* SrInAl2Sb (P3m1): DFT (PBEsol) volume 28 Å³ per atom
* NiZnS$_{4}$ (P2$_{1}$/c): DFT (PBEsol) volume 16 Å³ per atom